{"formula": "FrCu2ICl2", "sg": "P21/m", "xc": "r²SCAN+rVV10 shifted to the HSE06 gap", "refractive index at 589 nm in a direction 48° from the a axis": 1.96, "index of refraction along b at a wavelength of 589 nm": 2.00, "principal refractive index at 589 nm (axis inclined 28° to c)": 2.02}
{"formula": "CaPb2O2Br2", "sg": "C2/m", "xc": "r²SCAN+rVV10", "mean atomic volume [Å³/atom]": 23.8}
{"formula": "6H-perovskite Ba3TiIr2O9", "xc": "r2SCAN", "volume dependence of the magnetic moment, ∂ln m/∂ln V": 0.32, "inverse volume compressibility [GPa]": 151}
{"formula": "Zn2Sn3O8", "sg": "C2/m", "xc": "r2SCAN", "Zn–O nearest-neighbor distance [Å]": 1.96, "Sn–O nearest-neighbor distance [Å]": 2.03}
{"formula": "Ta3RuB7", "sg": "Cmcm", "xc": "r2SCAN", "ε2^inter(3 eV)": 16, "ε2^inter(5 eV)": 9.1}
{"formula": "Li2Eu5O8", "sg": "C2/m", "xc": "r2SCAN", "bulk modulus B [GPa]": 126}
{"formula": "Ba2Ir3O10", "sg": "C2/m", "xc": "r2SCAN", "modulus of elasticity in shear [GPa]": 64.6, "E-modulus [GPa]": 166, "lateral contraction ratio ν": 0.29, "density ρ [g cm⁻³]": 8.59, "inverse volume compressibility [GPa]": 129, "universal anisotropy": 0.25}
{"formula": "ordered RbHg0.5Zn1.5F6", "sg": "P21/m", "xc": "HSE06", "maximum magnitude of the atomic-sphere moment μ(Hg) [μB]": 0.31, "maximum magnitude of the atomic-sphere moment μ(F) [μB]": 0.19, "maximum magnitude of the atomic-sphere moment μ(Zn) [μB]": 0.18}